Crystal  Space group  Functional  Remark  Highest optical phonon frequency at Γ [1/cm]
CuCd  #221  AM05  without LO-TO splitting  171